Simulation summary

[r2SCAN] (100) tetragonal YCu2Ge2 surface [I4/mmm], film thickness 8.0 Å: electron work function = 4.26 eV